With GGA-PBEsol, we obtain for the band of the O-H stretch of OH bonded to Hf and Si (one mode per cell) at the reacting site before the step O-H* + (O)2HfCl2* → (O)3HfCl* + HCl (earlier: HfCl4 binds at O-H and loses Cl as HCl, then the grafted group loses Cl as HCl to another O-H) on amorphous SiO<sub>2</sub> surface carrying 4.1 × 10¹⁴ OH/cm² (lateral cell size 1.5 nm²) (remark: one small patch, and a learned potential made the glass) a mean length of the stretching bonds of 0.986 Å.
Calculations on the band of the antisymmetric C-H stretch of CH3 bonded to Si (2 modes per cell) at the reacting site after the step SiH3CH3(g) → SiH2CH3* + H* (at an adatom and the nearest rest atom (bare Si and bare Si)) on clean Si(111)-2×2 with adatoms (lateral cell size 1.5 nm²) with r²SCAN+rVV10 (remark: the product may have lower forms) yield a mean length of the stretching bonds of 1.093 Å and a Cartesian force constant between the bond's two atoms (along the bond) of 30.3 eV/Å².
Calculations on the band of the antisymmetric N-H stretch of weakly hydrogen-bonded NH2 bonded to Si (3 modes per cell) at the reacting site after the step N-H* + SiMe3(NMe2) → N-SiMe2(NMe2)* + CH4 on (0001) surface of β-Si<sub>3</sub>N<sub>4</sub> bearing 6.0 NH<sub>2</sub> and 6.0 NH per square nanometer (lateral cell size 1.5 nm²) with rev-vdW-DF2 (remark: the product may have lower forms) yield a mean length of the stretching bonds of 1.020 Å.